Calculated properties

formula & space group & system & theory & electron affinity χ [eV] \\
\hline
Ge2 S1 Se1 & Pmc2$_1$, No. 26 & freestanding sheet, layer number N = 1 & PBEsol & 3.49 \\